[HSE] zincblende CdTe (F-43m), Au_i defect: distance between Au and its nearest neighbor Te in the +1 charge state = 2.77 Å